First-principles data

orthorhombic ScPdIn (No. 63) by OFR2 => calculated energy gap 0.00 eV
trigonal MgHg₂ZnS₄ (No. 156) by PET-OMAD-S (machine-learned potential) => volume 23.0 Å³/atom
orthorhombic V₅Ge (No. 65) by DFT (LDA) => density of electronic states g(E) within roughly 0.2 eV on either side of the Fermi level 0.966 states/eV per atom
cubic silane (No. 217) by HSE06+D3 => calculated energy gap 8.26 eV
tetragonal scheelite bismuth vanadate (No. 88), (001) biaxial strain, ε = +2% by r2SCAN+D3(BJ)-ATM => E_strain 7.001 meV atom⁻¹, mean in-plane stress (negative in compression) 4.321 GPa
rhombohedral CuAlSi₂O₆ (No. 155) by DFT-r2SCAN => CBM effective mass 0.37 mₑ
rhombohedral tellurium trioxide (No. 167), (0001) biaxial strain, ε = -3% by TM => E_strain 11.83 meV atom⁻¹, mean in-plane stress (negative in compression) -5.506 GPa
cubic TaFeNiAl (No. 216) by PET-OMat-S (machine-learned potential) => incompressibility 186 GPa
trigonal BaSrCa₂O₂Se₂ (No. 156) by DFT-PBEsol => Debye temperature from elastic constants 250.0 K
cubic MgY₂O₄ (No. 227) by rSCAN => calculated energy gap 4.45 eV
orthorhombic Sn₂OFBr (No. 67), applied [010]–[001] shear of +1.8% by DSH => calculated energy gap 2.94 eV
rhombohedral MgLa₂SnO₆ (No. 148) by MACE-MPA-0 (machine-learned potential) => heat of formation -2.95 eV/atom
W2ZnS4 (Fd-3m) by TPSS => density of electronic states g(E) within roughly 0.4 eV on either side of the Fermi level 0.636 states/eV per atom
rhombohedral TiNiSi₄ (No. 166) by DFT (LDA) => C33 319.2 GPa, C44 112.2 GPa, ν (Hill average) 0.258, polycrystalline longitudinal sound velocity 7.832 km/s, shear sound speed (polycrystalline) 4.476 km/s, Debye temperature from elastic constants 613.5 K
tetragonal Pb₂CaAsBr₂Cl (No. 123), cell parameters taken from Pb₂CaSbBr₂Cl by PET-OMAD-S (machine-learned potential) => lowest optical phonon frequency at Γ (imaginary shown as negative) -42.95 cm⁻¹
trigonal B₃N₂As (No. 156), under 6 GPa pressure by DFT-r2SCAN => ρλ along the c-axis 45.95 10⁻¹⁶ Ω m²